Relaxed structures from a DFT study of these cases:
- an O vacancy with added Se near the interface of amorphous SiO2 on amorphous InGaZnO4
- an O vacancy near the interface of amorphous SiO2 on amorphous InGaZnO4

They can include metastable forms and reference structures, such as a clean host or a free molecule. Learned potentials proposed many of the starting structures, and made any amorphous part.

A periodic cell (Ga20In20O149SeSi35Zn20, charge +2), relaxed in r2SCAN:
245
Lattice="11 0 0 0 11 0 0 0 26.3236" pbc="T T T"
O 6.859 4.543 0.023
Si 9.293 10.093 0.097
O 4.674 10.286 0.108
O 7.6 9.993 0.177
O 9.767 0.555 0.446
O 6.679 1.906 0.424
Zn 8.807 2.132 0.54
O 4.595 3.791 0.546
Zn 0.456 5.801 0.456
O 1.525 7.498 0.524
Ga 6.229 0.165 0.684
O 2.09 2.508 0.651
O 2.02 10.409 0.788
In 5.394 5.817 0.908
O 9.567 6.039 0.97
O 6.638 7.479 1.152
O 9.971 9.055 1.177
Ga 0.86 8.788 1.847
Zn 2.983 3.886 1.858
In 8.629 7.562 1.887
In 1.824 1.036 2.115
O 9.028 3.295 2.063
O 1.055 4.764 2.1
O 5.996 10.837 2.461
Zn 4.536 9.448 2.598
O 4.265 5.462 2.651
Ga 10.646 3.68 2.77
O 2.636 8.514 2.828
O 5.943 2.954 3.111
O 10.908 7.572 3.118
O 0.647 10.313 3.115
O 0.451 2.119 3.302
O 3.126 2.54 3.297
Zn 7.8 2.622 3.337
O 3.458 10.968 3.316
Zn 3.632 7.041 3.626
O 8.102 8.591 3.628
Zn 0.759 5.947 3.693
Zn 7.437 10.381 3.726
Ga 5.514 4.599 3.777
In 4.992 1.286 3.912
O 6.983 5.717 3.87
O 8.494 0.974 4.08
Ga 2.175 9.914 4.114
O 5.06 8.303 4.212
O 10.272 4.663 4.378
In 10.545 0.689 4.545
O 2.339 6.171 4.843
Zn 6.79 7.489 4.763
In 9.887 8.277 4.798
Ga 2.425 2.251 4.989
O 6.236 0.023 5.205
O 1.624 0.608 5.327
In 8.345 5.024 5.353
O 7.223 3.251 5.518
O 4.741 4.74 5.45
O 2.287 9.097 5.721
O 9.961 10.066 5.75
O 4.137 1.968 5.785
Zn 5.145 9.461 5.813
O 1.71 3.654 5.937
O 8.528 7.041 5.888
In 7.862 1.291 6.226
O 10.036 1.962 6.188
Zn 10.789 3.75 6.159
Ga 3.052 4.901 6.234
Ga 1.903 7.414 6.191
O 0.111 7.302 6.267
Ga 5.594 3.575 6.691
O 6.074 7.999 6.916
In 1.8 10.604 7.199
O 9.433 4.857 7.253
O 4.165 10.252 7.263
O 2.985 6.464 7.359
Ga 4.419 1.06 7.488
O 6.047 1.905 7.502
Ga 9.861 6.726 7.519
O 6.531 4.931 7.653
Zn 9.698 10.025 7.672
O 3.826 3.975 7.753
O 7.704 10.637 7.815
Zn 5.258 6.45 7.869
Ga 7.287 8.792 8.033
O 2.705 1.287 8.205
Zn 10.386 1.811 8.204
O 8.473 2.227 8.286
O 0.129 0.043 8.378
O 9.057 8.241 8.357
Ga 2.501 3.043 8.649
Ga 7.914 4.011 8.583
O 2.074 9.026 8.608
O 0.66 3.318 8.722
O 0.297 6.295 8.812
Ga 6.901 1.161 9.116
In 2.193 7.062 9.323
In 4.207 9.616 9.317
O 4.347 7.455 9.42
O 5.017 0.574 9.526
Ga 10.86 4.709 9.633
O 6.673 8.777 9.817
O 6.726 3.115 9.873
O 9.035 4.781 9.889
Zn 1.056 9.696 10.159
O 3.289 3.088 10.368
O 7.748 0.494 10.621
O 6.546 5.928 10.574
Zn 5.232 3.979 10.672
Ga 5.626 7.448 10.803
In 8.452 9.506 10.845
O 10.427 10.213 10.944
O 2.911 10.146 10.954
In 3.395 1.134 11.104
O 1.565 7.882 11.175
O 0.608 4.922 11.331
Ga 8.184 5.667 11.315
O 9.878 2.338 11.4
O 4.09 5.336 11.511
In 7.83 2.379 11.571
Zn 2.408 4.236 11.696
O 9.11 7.193 11.735
Ga 10.748 0.797 11.878
O 1.428 1.539 12.008
O 4.922 8.555 12.084
O 5.831 2.355 12.267
In 0.252 6.854 12.433
Zn 10.412 3.805 12.588
O 8.094 4.294 12.564
In 2.853 8.815 12.819
O 7.706 9.424 12.773
O 3.737 1.165 13.198
Se 5 5.61 13.161
O 10.058 0.026 13.489
Si 5.281 1.503 13.574
O 2.163 6.808 13.587
Zn 8.633 7.911 13.597
Ga 5.881 9.204 13.57
O 6.085 0.085 13.671
O 2.345 4.116 13.653
O 10.32 5.462 13.71
Zn 8.056 0.085 13.807
O 10.507 8.347 13.767
O 1.486 10.089 13.809
In 1.932 1.946 14.054
O 8.292 2.008 14.123
O 10.908 2.679 14.142
Si 2.948 5.528 14.209
Si 10.956 9.835 14.222
In 6.892 3.782 14.313
O 4.192 9.155 14.546
O 6.892 7.984 14.641
O 5.477 2.427 14.853
Si 9.591 2.457 15.029
Si 9.855 5.389 15.247
O 6.337 5.457 15.312
O 9.047 3.965 15.49
O 8.759 6.561 15.541
Si 7.124 6.783 15.718
O 3.281 5.647 15.762
O 10.449 9.982 15.772
O 2.176 1.911 16.02
Si 4.156 9.617 16.127
O 0.153 5.474 16.172
O 9.867 1.507 16.286
O 5.452 10.568 16.299
O 7.972 10.778 16.489
O 2.826 10.407 16.572
Si 9.582 10.961 16.722
O 4.44 3.687 17.127
O 4.373 8.356 17.099
Si 2.527 0.896 17.196
Si 3.577 5.032 17.237
O 6.743 7.202 17.214
Si 6.573 0.153 17.285
O 6.367 1.751 17.476
Si 0.6 5.43 17.723
O 2.092 4.812 17.866
Si 4.996 2.462 18.019
Si 5.324 7.401 17.987
O 3.839 1.337 18.058
O 4.467 6.042 18.138
O 0.585 6.964 18.248
O 1.311 0.836 18.257
O 9.962 10.707 18.254
O 10.516 4.538 18.519
O 6.52 10.459 18.743
Si 10.959 0.68 19.101
O 10.109 2.043 19.279
O 5.777 8.027 19.411
O 5.351 3.04 19.491
O 2.6 8.109 19.573
Si 1.147 7.397 19.695
Si 10.312 3.551 19.786
Si 5.891 9.573 19.938
O 4.354 9.936 20.323
O 0.295 0.061 20.54
O 3.114 4.039 20.453
O 0.16 8.429 20.451
O 1.314 6.05 20.563
O 0.635 3.536 20.697
Si 4.683 3.823 20.722
O 9.05 4.067 20.676
O 5.302 5.31 20.926
Si 3.331 8.804 20.853
Si 1.755 4.601 21.095
O 6.73 9.77 21.291
Si 0.615 9.711 21.35
O 4.026 7.618 21.728
O 2.186 9.548 21.716
O 4.871 2.968 22.077
Si 5.007 6.388 22.093
Si 8.759 3.945 22.26
O 7.465 3.033 22.522
O 6.451 6.983 22.46
O 1.891 4.755 22.691
O 10.832 9.767 22.741
Si 6.747 10.362 22.813
O 6.051 0.817 22.913
O 8.883 8.024 22.859
Si 6.055 2.414 23.017
O 10.101 3.385 22.959
O 8.505 5.392 23.007
O 8.329 10.598 23.131
Si 7.838 6.866 23.23
O 4.356 5.565 23.363
Si 9.427 9.456 23.421
Si 2.905 5.039 23.897
O 6.06 9.376 23.875
O 5.742 2.887 24.538
Si 10.521 3.402 24.521
O 0.69 2.311 24.749
O 2.947 3.644 24.736
O 2.343 6.284 24.795
O 7.573 6.897 24.846
O 9.682 9.406 25.01
O 2.939 0.882 25.098
O 10.862 4.892 25.121
O 2.795 9.058 25.058
O 9.085 3.145 25.277
Si 2.194 2.335 25.36
In 8.687 5.235 25.636
In 6.194 8.431 25.636
Si 2.733 7.561 25.717
Si 3.092 10.447 25.877
Si 5.911 3.223 26.1
O 4.288 7.302 26.208

A periodic cell (Ga20In20O149SeSi35Zn20, charge +4), relaxed in r2SCAN:
245
Lattice="11 0 0 0 11 0 0 0 26.3236" pbc="T T T"
O 6.91 4.586 0.112
Si 9.335 10.142 0.089
O 4.706 10.34 0.128
O 7.642 10.037 0.201
O 9.82 0.602 0.429
O 6.728 1.944 0.448
Zn 8.87 2.183 0.483
Zn 0.486 5.844 0.505
O 1.574 7.527 0.533
O 4.633 3.817 0.562
Ga 6.264 0.203 0.719
O 2.115 2.564 0.708
O 2.05 10.455 0.834
In 5.413 5.866 0.941
O 9.603 6.071 1.021
O 6.688 7.515 1.144
O 10.028 9.104 1.161
Ga 0.907 8.831 1.849
Zn 3.014 3.935 1.921
In 8.676 7.632 1.89
O 9.122 3.283 2.067
In 1.861 1.078 2.175
O 1.096 4.816 2.163
O 6.006 10.887 2.499
Zn 4.553 9.498 2.635
O 4.279 5.502 2.688
Ga 10.719 3.701 2.811
O 2.679 8.554 2.833
O 10.939 7.614 3.112
O 5.996 2.955 3.195
O 0.68 10.344 3.18
Zn 7.846 2.569 3.252
O 3.456 0.031 3.375
O 0.525 2.155 3.415
O 3.17 2.638 3.441
Zn 3.641 7.091 3.716
O 8.135 8.624 3.651
Ga 5.52 4.615 3.795
Zn 0.804 6.024 3.773
Zn 7.42 10.389 3.772
O 6.975 5.74 3.899
In 5.002 1.316 4
O 8.519 0.975 4.131
Ga 2.209 9.903 4.147
O 5.085 8.354 4.252
O 10.346 4.652 4.442
In 10.586 0.691 4.607
Zn 6.81 7.53 4.786
In 9.921 8.292 4.803
O 2.348 6.266 4.941
Ga 2.455 2.268 5.11
O 6.224 0.025 5.267
In 8.389 5.027 5.299
O 1.645 0.639 5.468
O 4.735 4.707 5.482
O 7.266 3.284 5.63
O 2.504 9.111 5.74
O 10.043 10.054 5.811
O 4.152 1.971 5.931
O 8.559 7.027 5.874
Zn 5.059 9.493 5.898
In 7.872 1.287 6.242
Zn 10.816 3.756 6.206
Ga 3.061 5.026 6.186
O 0.138 7.2 6.195
O 10.055 1.964 6.253
O 1.812 3.626 6.274
Ga 1.883 7.582 6.516
Ga 5.634 3.582 6.705
O 6.14 8.091 6.915
O 9.412 4.845 7.285
In 1.945 10.581 7.285
O 3.057 6.414 7.434
O 6.122 1.913 7.544
Ga 9.872 6.736 7.478
O 4.172 10.289 7.485
Ga 4.463 1.117 7.656
O 6.487 4.97 7.735
Zn 9.809 9.986 7.721
Zn 5.244 6.593 7.84
O 7.809 10.719 7.883
O 3.996 3.958 7.978
Ga 7.351 8.87 8.051
Zn 10.418 1.768 8.217
O 9.081 8.23 8.334
O 1.618 8.697 8.267
O 2.713 1.359 8.415
O 8.545 2.245 8.417
O 0.233 0.033 8.486
Ga 2.393 3.181 8.53
Ga 7.947 4.022 8.498
O 0.565 3.311 8.818
O 0.259 6.281 8.827
Ga 7.016 1.209 9.163
O 4.315 7.685 9.302
In 2.179 7.017 9.432
O 5.078 0.744 9.624
Ga 10.75 4.742 9.641
In 4.63 9.71 9.562
Zn 4.971 4.031 9.794
O 6.676 8.926 9.81
O 6.681 3.151 9.864
O 8.902 4.86 9.909
Zn 0.847 9.678 9.967
O 3.142 3.261 10.397
O 6.116 5.826 10.536
O 2.815 10.136 10.743
O 7.655 0.577 10.842
In 3.002 1.203 10.771
O 10.192 10.188 10.916
Ga 7.862 5.868 11.023
O 3.268 5.959 10.951
Ga 4.797 6.973 10.954
In 8.237 9.516 11.049
O 1.273 8.052 11.193
O 0.46 4.974 11.356
In 7.58 2.549 11.64
O 9.606 2.451 11.618
O 8.804 7.307 11.647
Ga 10.388 0.794 11.793
Zn 2.421 4.458 11.781
O 1.134 1.386 11.888
O 4.633 8.461 12.065
In 10.996 6.88 12.307
O 7.714 4.663 12.546
O 5.732 2.912 12.569
Zn 10.671 3.723 12.632
In 2.557 8.855 12.708
O 3.575 1.316 12.871
O 7.375 9.272 13.196
O 5.965 0.355 13.269
Ga 5.552 9.518 13.284
Si 5.032 1.708 13.452
Se 6.252 4.907 13.511
O 9.73 10.966 13.471
Zn 8.371 7.646 13.601
O 2.068 4.296 13.689
O 10.209 5.442 13.703
O 10.218 8.311 13.691
O 1.839 6.957 13.781
O 1.216 10.149 13.799
In 1.738 1.425 13.946
Zn 7.828 0.161 14.007
O 10.86 2.448 14.085
Si 10.663 9.787 14.175
O 4.102 9.347 14.443
O 7.072 6.423 14.469
O 8.157 2.079 14.581
Si 2.108 5.604 14.617
O 4.993 2.166 14.963
Si 9.678 2.405 15.163
Si 10.1 5.339 15.291
In 6.602 3.182 15.644
O 3.383 5.641 15.626
O 9.542 3.91 15.757
O 10.305 9.847 15.761
O 2.096 1.847 15.879
O 0.69 5.476 15.901
O 9.151 6.463 15.973
Si 7.52 6.234 16.104
Si 4.156 9.687 16.059
O 5.493 10.598 16.218
O 10.022 1.383 16.342
O 2.824 10.425 16.538
O 7.959 10.842 16.485
O 7.099 4.826 16.669
Si 9.585 10.884 16.763
O 6.834 7.433 16.916
O 4.404 8.397 16.97
Si 2.457 0.912 17.122
O 4.573 3.713 17.07
Si 3.757 5.11 17.134
Si 6.561 0.169 17.271
O 6.319 1.815 17.398
Si 0.837 5.417 17.664
O 2.326 4.848 17.845
Si 5.467 7.522 17.818
O 3.762 1.394 17.995
O 4.705 6.106 17.954
Si 4.917 2.481 18.077
O 0.683 6.951 18.113
O 1.27 0.812 18.195
O 10.717 4.484 18.331
O 9.939 10.638 18.296
O 6.485 10.618 18.758
Si 10.944 0.666 19.091
O 10.122 2.056 19.203
O 5.931 8.128 19.238
O 5.321 3.015 19.517
O 2.637 8.07 19.487
Si 1.169 7.399 19.612
Si 10.402 3.565 19.684
Si 5.919 9.62 19.92
O 4.36 9.912 20.223
O 0.182 8.451 20.329
O 0.311 0.077 20.527
O 3.172 4.115 20.489
O 1.28 6.031 20.455
O 0.724 3.519 20.592
O 9.169 4.128 20.578
Si 4.727 3.854 20.776
Si 3.351 8.777 20.776
O 5.399 5.321 20.901
Si 1.772 4.627 21.087
Si 0.632 9.698 21.3
O 6.727 9.821 21.276
O 4.076 7.606 21.623
O 2.206 9.516 21.63
O 4.935 2.995 22.11
Si 5.05 6.397 22.07
Si 8.837 4.008 22.177
O 7.542 3.078 22.422
O 6.458 7.034 22.469
O 1.866 4.815 22.677
O 10.882 9.721 22.701
O 8.893 8.067 22.836
Si 6.812 10.414 22.811
O 6.136 0.875 22.928
O 10.172 3.473 22.918
O 8.542 5.454 22.871
Si 6.162 2.473 23.028
O 8.406 10.645 23.05
Si 7.869 6.892 23.203
O 4.348 5.572 23.298
Si 9.465 9.482 23.398
Si 2.9 5.088 23.886
O 6.152 9.425 23.88
O 5.88 2.982 24.543
Si 10.548 3.482 24.501
O 2.95 3.707 24.747
O 0.704 2.388 24.783
O 2.374 6.361 24.756
O 7.615 6.894 24.82
O 9.697 9.461 24.988
O 2.951 0.945 25.147
O 10.88 4.961 25.137
O 2.824 9.12 25.086
O 9.092 3.213 25.223
Si 2.207 2.398 25.405
In 6.246 8.464 25.637
In 8.717 5.287 25.688
Si 2.771 7.609 25.716
Si 3.121 10.503 25.915
Si 5.969 3.273 26.13
O 4.332 7.333 26.188

A periodic cell (Ga20In20O149SeSi35Zn20, charge +2), relaxed in r2SCAN:
245
Lattice="11 0 0 0 11 0 0 0 26.3236" pbc="T T T"
Si 9.284 10.101 0.097
O 7.586 9.985 0.172
O 4.673 10.29 0.182
O 6.689 1.914 0.44
O 9.727 0.563 0.475
Zn 0.447 5.803 0.546
O 1.529 7.492 0.526
Zn 8.808 2.159 0.641
O 4.599 3.772 0.61
Ga 6.251 0.175 0.73
O 2.108 2.527 0.745
O 2.005 10.422 0.843
In 5.378 5.818 0.914
O 9.549 6.035 1.01
O 6.635 7.476 1.163
O 9.981 9.053 1.157
In 8.629 7.579 1.913
Ga 0.892 8.787 1.867
Zn 3.004 3.905 1.967
In 1.876 1.045 2.204
O 9.069 3.301 2.168
O 1.095 4.798 2.19
O 6.047 10.854 2.507
Zn 4.583 9.451 2.603
O 4.306 5.475 2.693
Ga 10.701 3.699 2.849
O 2.67 8.505 2.823
O 10.942 7.56 3.106
O 6.006 2.937 3.173
O 0.69 10.287 3.207
O 3.493 10.978 3.334
O 0.491 2.119 3.37
O 3.174 2.56 3.423
Zn 7.867 2.626 3.474
Zn 3.665 7.059 3.718
O 8.152 8.592 3.672
Ga 5.586 4.61 3.779
Zn 0.848 6.004 3.833
Zn 7.452 10.37 3.802
O 7.043 5.745 3.924
In 5.038 1.278 3.986
Ga 2.252 9.867 4.141
O 8.554 0.938 4.168
O 5.105 8.33 4.2
O 10.346 4.688 4.451
In 10.626 0.672 4.62
Zn 6.819 7.523 4.803
In 9.965 8.282 4.8
O 2.412 6.248 4.971
Ga 2.514 2.232 5.124
O 6.243 10.985 5.275
O 1.699 0.59 5.444
O 4.811 4.681 5.446
In 8.405 5.069 5.411
O 7.359 3.252 5.545
O 2.662 9.101 5.73
O 10.039 10.044 5.803
O 4.199 1.877 5.915
Zn 5.045 9.457 5.867
O 8.65 7.064 5.959
O 1.824 3.638 6.112
O 10.132 1.977 6.236
Zn 10.88 3.771 6.172
Ga 3.142 4.973 6.233
O 0.234 7.262 6.198
In 7.958 1.276 6.273
Ga 1.993 7.581 6.525
Ga 5.691 3.595 6.723
O 6.205 8.046 6.81
O 9.54 4.86 7.312
In 2.104 10.587 7.287
O 3.152 6.428 7.44
O 6.22 1.94 7.53
Ga 10.013 6.762 7.516
O 4.295 10.245 7.533
O 6.66 4.994 7.604
Ga 4.61 1.069 7.655
Zn 9.939 10.035 7.723
O 3.999 3.992 7.769
Zn 5.35 6.539 7.853
Ga 7.45 8.856 7.89
O 7.917 10.72 7.853
Zn 10.562 1.832 8.196
O 1.759 8.688 8.252
O 0.382 0.09 8.4
O 8.66 2.254 8.396
O 9.194 8.281 8.37
O 2.893 1.351 8.452
Ga 8.037 4.051 8.526
Ga 2.607 3.172 8.607
O 0.77 3.335 8.817
O 0.398 6.282 8.82
Ga 7.14 1.221 9.209
O 4.461 7.612 9.318
In 2.345 6.992 9.461
O 5.277 0.7 9.629
Ga 10.861 4.734 9.63
O 6.803 8.871 9.636
In 4.8 9.659 9.641
O 6.842 3.152 9.824
O 9.022 4.862 9.922
Zn 1.056 9.638 9.911
O 3.406 3.23 10.408
Zn 5.277 3.908 10.641
O 6.325 5.776 10.613
In 8.511 9.319 10.718
O 2.935 10.136 10.679
O 10.394 10.172 10.725
In 3.222 1.168 10.812
O 7.93 0.581 10.863
Ga 5.033 6.994 10.988
O 3.512 5.913 11.071
O 1.45 8.036 11.161
O 0.613 5.009 11.313
Ga 8.049 5.737 11.263
O 9.986 2.508 11.351
In 7.962 2.65 11.529
Ga 10.616 0.793 11.585
Zn 2.468 4.38 11.658
O 9.029 7.233 11.666
O 1.338 1.415 11.833
O 4.81 8.601 11.931
O 5.9 2.562 12.257
In 0.174 6.89 12.358
Zn 10.8 3.78 12.633
O 7.942 4.484 12.618
O 7.557 9.331 12.605
In 2.725 8.918 12.694
O 3.687 1.264 12.92
Zn 7.937 0.199 13.058
O 9.954 0.046 13.235
O 5.989 0.152 13.425
Si 5.2 1.582 13.397
Se 4.918 5.705 13.366
Ga 5.777 9.281 13.423
O 2.187 4.244 13.566
O 2.031 6.958 13.611
Zn 8.535 7.965 13.553
O 10.322 5.453 13.679
O 10.417 8.403 13.668
O 1.366 10.236 13.786
In 1.812 1.515 13.906
O 8.26 1.982 13.934
Si 10.796 9.917 14.089
O 10.914 2.586 14.162
In 6.866 3.664 14.246
Si 2.724 5.624 14.208
O 4.077 9.283 14.405
O 6.708 8.093 14.62
O 5.351 2.425 14.755
Si 9.515 2.394 14.916
O 6.028 5.533 14.934
Si 9.707 5.354 15.149
O 8.502 6.471 15.304
O 8.91 3.913 15.351
Si 6.908 6.814 15.556
O 10.26 10.056 15.617
O 2.247 1.834 15.816
O 3.064 5.67 15.765
Si 4.078 9.64 16.02
O 9.672 1.521 16.241
O 10.872 5.483 16.223
O 5.348 10.611 16.224
O 2.745 10.364 16.563
O 7.844 10.734 16.592
Si 9.438 10.966 16.673
O 4.347 8.309 16.885
Si 2.471 0.901 17.09
O 4.33 3.745 17.098
O 6.541 6.907 17.099
Si 3.373 5.029 17.228
Si 6.436 0.192 17.262
O 6.256 1.805 17.389
Si 0.401 5.369 17.748
O 1.894 4.729 17.825
Si 5.169 7.358 17.896
O 3.747 1.365 17.991
Si 4.893 2.499 17.97
O 1.206 0.961 18.084
O 4.208 6.086 18.135
O 9.961 10.666 18.156
O 0.433 6.891 18.293
O 10.366 4.451 18.567
O 6.293 10.561 18.743
Si 10.938 0.645 19.014
O 5.697 8.062 19.248
O 10.034 1.95 19.325
O 5.262 3.04 19.448
O 2.472 8.026 19.59
Si 1.017 7.32 19.734
Si 10.236 3.457 19.842
Si 5.739 9.577 19.892
O 4.196 9.871 20.29
O 0.412 10.964 20.382
O 3.061 4.039 20.456
O 0.037 8.361 20.485
O 1.19 5.977 20.603
O 0.591 3.454 20.71
Si 4.634 3.811 20.71
O 8.995 3.966 20.757
O 5.277 5.289 20.896
Si 3.225 8.717 20.862
Si 1.689 4.541 21.125
Si 0.547 9.667 21.32
O 6.576 9.729 21.255
O 4.007 7.564 21.694
O 2.087 9.413 21.768
O 4.855 2.96 22.06
Si 4.991 6.346 22.089
Si 8.729 3.893 22.35
O 6.436 6.937 22.458
O 7.435 2.987 22.635
O 1.857 4.688 22.717
O 10.703 9.875 22.653
Si 6.623 10.319 22.787
O 5.945 0.783 22.887
O 8.86 8.012 22.86
Si 5.992 2.377 23.046
O 10.088 3.362 23.042
O 8.487 5.367 23.046
O 8.202 10.56 23.094
Si 7.82 6.849 23.245
O 4.33 5.519 23.343
Si 9.35 9.476 23.396
Si 2.872 5.039 23.911
O 5.958 9.332 23.861
O 5.645 2.82 24.569
Si 10.525 3.408 24.605
O 2.33 6.34 24.733
O 0.693 2.319 24.843
O 2.92 3.687 24.816
O 7.562 6.913 24.857
O 9.658 9.466 24.977
O 2.794 9.09 25.101
O 2.951 0.911 25.181
O 10.874 4.905 25.178
O 9.092 3.161 25.366
Si 2.199 2.36 25.452
In 8.679 5.253 25.669
Si 2.725 7.572 25.712
In 6.175 8.438 25.651
Si 3.091 10.464 25.942
Si 5.887 3.209 26.115
O 4.281 7.287 26.189
O 6.821 4.553 26.29

A periodic cell (Ga20In20O149SeSi35Zn20, charge +3, net moment 1 μB), relaxed in r2SCAN:
245
Lattice="11 0 0 0 11 0 0 0 26.3236" pbc="T T T"
O 6.898 4.59 0.109
Si 9.323 10.142 0.09
O 4.709 10.345 0.093
O 7.631 10.04 0.19
O 9.801 0.609 0.406
O 6.712 1.945 0.429
Zn 8.846 2.188 0.52
O 4.618 3.826 0.548
Zn 0.481 5.841 0.515
O 1.56 7.532 0.527
Ga 6.254 0.207 0.712
O 2.115 2.564 0.699
O 2.056 10.466 0.824
In 5.404 5.87 0.948
O 9.598 6.073 1.021
O 6.691 7.509 1.139
O 10.012 9.11 1.167
Zn 2.996 3.938 1.927
In 8.675 7.625 1.91
Ga 0.895 8.822 1.863
O 9.081 3.293 2.092
In 1.861 1.079 2.175
O 1.079 4.812 2.161
O 5.999 10.875 2.485
Zn 4.551 9.486 2.647
O 4.263 5.498 2.68
Ga 10.695 3.7 2.812
O 2.664 8.55 2.828
O 10.918 7.603 3.107
O 5.97 2.953 3.156
O 0.676 10.337 3.17
Zn 7.83 2.595 3.334
O 3.457 0.024 3.364
O 0.491 2.14 3.379
O 3.144 2.624 3.43
Zn 3.626 7.087 3.719
O 8.125 8.618 3.658
Ga 5.514 4.612 3.782
Zn 0.784 6.016 3.793
Zn 7.41 10.382 3.767
O 6.967 5.739 3.894
In 5 1.312 3.991
O 8.516 0.957 4.127
Ga 2.204 9.907 4.148
O 5.075 8.343 4.24
O 10.336 4.648 4.441
In 10.582 0.687 4.602
Zn 6.8 7.524 4.805
In 9.915 8.287 4.812
O 2.343 6.256 4.931
Ga 2.46 2.263 5.116
O 6.211 0.013 5.252
In 8.375 5.028 5.314
O 1.647 0.63 5.449
O 4.728 4.691 5.464
O 7.269 3.256 5.557
O 2.509 9.102 5.732
O 10.059 10.048 5.812
O 4.156 1.966 5.918
O 8.556 7.025 5.877
Zn 5.043 9.485 5.892
In 7.878 1.268 6.24
O 10.057 1.96 6.244
Zn 10.816 3.754 6.211
Ga 3.06 5.024 6.182
O 0.138 7.181 6.184
O 1.811 3.623 6.262
Ga 1.877 7.583 6.527
Ga 5.635 3.571 6.684
O 6.139 8.078 6.887
O 9.413 4.836 7.277
In 1.948 10.579 7.282
O 3.056 6.408 7.426
O 6.133 1.909 7.515
Ga 9.879 6.726 7.484
O 4.17 10.287 7.476
Ga 4.468 1.115 7.655
O 6.52 4.963 7.672
Zn 9.811 9.979 7.725
Zn 5.251 6.581 7.841
O 7.811 10.71 7.866
O 4.009 3.956 7.965
Ga 7.347 8.859 8.032
Zn 10.421 1.764 8.214
O 9.081 8.223 8.327
O 1.615 8.683 8.252
O 2.715 1.364 8.395
O 8.546 2.239 8.411
O 0.236 0.03 8.479
Ga 2.399 3.186 8.528
Ga 7.948 4.017 8.496
O 0.566 3.308 8.809
O 0.256 6.272 8.828
Ga 7.014 1.203 9.151
O 4.316 7.674 9.292
In 2.184 7.004 9.435
O 5.086 0.75 9.599
Ga 10.757 4.733 9.65
In 4.63 9.707 9.56
O 6.671 3.157 9.841
Zn 4.96 4.049 9.802
O 6.671 8.922 9.787
O 8.905 4.845 9.91
Zn 0.853 9.672 9.962
O 3.14 3.262 10.39
O 6.123 5.821 10.503
O 2.811 10.14 10.725
O 7.655 0.582 10.834
In 2.995 1.205 10.767
O 10.199 10.188 10.909
O 3.288 5.948 10.957
Ga 7.866 5.873 11.012
Ga 4.811 6.976 10.951
In 8.24 9.511 11.023
O 1.272 8.042 11.184
O 0.467 4.965 11.365
O 9.608 2.448 11.63
In 7.582 2.563 11.611
O 8.814 7.303 11.647
Ga 10.397 0.791 11.782
Zn 2.426 4.456 11.785
O 1.137 1.394 11.894
O 4.642 8.47 12.057
In 10.991 6.88 12.307
O 7.718 4.664 12.537
O 5.735 2.937 12.567
Zn 10.674 3.718 12.639
In 2.558 8.857 12.695
O 3.575 1.344 12.872
O 7.384 9.294 13.195
O 5.962 0.376 13.251
Ga 5.557 9.531 13.273
Si 5.034 1.727 13.449
Se 6.255 4.896 13.504
O 9.756 10.979 13.476
Zn 8.365 7.662 13.59
O 2.091 4.293 13.701
O 10.214 5.432 13.716
O 10.22 8.315 13.7
O 1.83 6.954 13.792
O 1.226 10.152 13.822
Zn 7.843 0.182 13.925
In 1.741 1.416 13.951
O 10.876 2.458 14.107
Si 10.67 9.789 14.183
O 7.09 6.429 14.476
O 4.126 9.357 14.457
O 8.172 2.063 14.599
Si 2.117 5.606 14.617
O 5.007 2.18 14.963
Si 9.691 2.397 15.178
Si 10.1 5.33 15.301
In 6.629 3.187 15.632
O 3.382 5.66 15.64
O 9.537 3.901 15.774
O 10.303 9.845 15.771
O 2.111 1.848 15.887
O 0.689 5.465 15.915
O 9.161 6.451 15.998
Si 7.527 6.237 16.105
Si 4.176 9.698 16.065
O 5.504 10.619 16.239
O 10.039 1.379 16.362
O 2.841 10.428 16.558
O 7.974 10.841 16.552
O 7.09 4.833 16.674
Si 9.598 10.88 16.781
O 6.851 7.434 16.933
O 4.422 8.41 16.983
Si 2.477 0.919 17.128
O 4.569 3.727 17.076
Si 3.76 5.127 17.143
Si 6.569 0.188 17.293
O 6.335 1.837 17.404
Si 0.836 5.419 17.665
Si 5.482 7.531 17.824
O 2.331 4.87 17.862
O 3.782 1.402 18
O 4.71 6.119 17.968
Si 4.931 2.497 18.073
O 0.667 6.952 18.121
O 1.3 0.832 18.216
O 10.727 4.478 18.342
O 9.983 10.627 18.308
O 6.46 10.653 18.786
Si 10.971 0.666 19.1
O 10.135 2.048 19.219
O 5.939 8.143 19.247
O 5.329 3.026 19.517
O 2.626 8.074 19.492
Si 1.157 7.402 19.615
Si 10.41 3.56 19.691
Si 5.911 9.633 19.931
O 4.351 9.907 20.246
O 0.174 8.454 20.339
O 0.339 0.08 20.539
O 3.176 4.131 20.492
O 1.272 6.037 20.463
O 0.73 3.521 20.605
O 9.172 4.121 20.58
Si 4.73 3.855 20.777
Si 3.345 8.767 20.784
O 5.414 5.314 20.914
Si 1.774 4.636 21.09
Si 0.633 9.696 21.312
O 6.725 9.831 21.284
O 4.068 7.587 21.62
O 2.203 9.494 21.652
O 4.928 2.983 22.104
Si 5.053 6.392 22.077
Si 8.831 4.005 22.177
O 7.534 3.076 22.417
O 6.456 7.042 22.47
O 1.866 4.827 22.678
O 10.875 9.727 22.708
O 8.892 8.067 22.834
Si 6.808 10.415 22.822
O 6.134 0.876 22.948
O 10.158 3.469 22.929
O 8.534 5.456 22.858
Si 6.155 2.475 23.03
O 8.402 10.644 23.062
Si 7.868 6.892 23.204
O 4.352 5.568 23.305
Si 9.461 9.48 23.406
Si 2.9 5.091 23.89
O 6.148 9.415 23.878
O 5.87 3.001 24.534
Si 10.538 3.48 24.513
O 2.945 3.705 24.738
O 0.699 2.388 24.779
O 2.375 6.365 24.756
O 7.614 6.892 24.817
O 9.692 9.449 24.994
O 2.946 0.947 25.128
O 10.875 4.962 25.137
O 2.816 9.122 25.078
O 9.088 3.211 25.243
Si 2.202 2.398 25.401
In 6.239 8.468 25.645
In 8.709 5.286 25.699
Si 2.763 7.615 25.719
Si 3.119 10.508 25.904
Si 5.956 3.279 26.126
O 4.323 7.341 26.193
